Computed values

GaN–a-Sc0.9Sr0.1O1.45 interface
functional: r2SCAN with hybrid band edges
remark: a learned potential made the glass
valence-band edge of GaN above that of Sc0.9Sr0.1O1.45: 1.023 eV

crystalline Ni3Ru–a-ZrO2 interface, with 4.5 O/nm² at the interface
functional: r2SCAN
remark: a learned potential made the glass; this method failed its lab check
eWF: 5.122 eV

Fm-3m Ni(110) on Imma Zn2SnO4(010) [spinel (110)]
functional: r2SCAN+rVV10 with HSE06 band edges
remark: this method failed a lab check: a barrier's change between two metals on one substrate
n-type barrier height: 0.66 eV
p-type barrier height: 2.15 eV

P-6m2 MoP(10-11) on Pnma GdGaO3(100)
functional: r2SCAN+rVV10 with HSE06 band edges
remark: this method failed a lab check: a barrier's change between two metals on one substrate; 4f levels left out
n-type barrier height: 2.22 eV
p-type barrier height: 3.61 eV

NaHoS2 (10-14) (R-3m)/CdCN2 (01-12) (R-3m) heterostructure
functional: r2SCAN+rVV10 with HSE06 band edges
remark: 4f levels left out
valence-band edge of NaHoS2 above that of CdCN2: 0.19 eV
conduction-band edge of NaHoS2 above that of CdCN2: -0.30 eV

InSb (111)A (F-43m) covered by FeSn (0001) (P6/mmm)
functional: r2SCAN+rVV10 with HSE06 band edges
remark: this method failed a lab check: a barrier's change between two metals on one substrate
n-type barrier height: -0.14 eV
p-type barrier height: 0.23 eV

ZnSb2O6 (100) (P42/mnm)/NiWO4 (010) (P2/c) heterostructure
functional: r2SCAN+rVV10 with HSE06 band edges
valence-band edge of ZnSb2O6 above that of NiWO4: -1.29 eV
conduction-band edge of ZnSb2O6 above that of NiWO4: -2.36 eV

TiC (100) (Fm-3m) on a HfS2 (0001) (P-3m1) substrate
functional: r2SCAN+rVV10
remark: this method failed a lab check: work of separation
work of separation per unit area: 0.55 J m⁻²

Nb3Sn (111) (Pm-3n) on an Ag3PS4 (010) (Pmn21) substrate
functional: r2SCAN+rVV10
remark: this method failed a lab check: work of separation
work of separation per unit area: 2.90 J m⁻²

Mg2Cu/CdS (10-10)
functional: r2SCAN
interfacial energy σ: -0.82 J m⁻²

RuSi (100) (P213) covered by YPd3 (100) (Pm-3m)
functional: r2SCAN+rVV10 with HSE06 band edges
remark: this method failed a lab check: a barrier's change between two metals on one substrate
n-type barrier height: 0.43 eV
p-type barrier height: 0.27 eV

HfO2 (001) (P42/nmc)/BN (0001) (P63/mmc) heterostructure
functional: r2SCAN+rVV10 with HSE06 band edges
valence-band edge of HfO2 above that of BN: -2.25 eV
conduction-band edge of HfO2 above that of BN: -1.47 eV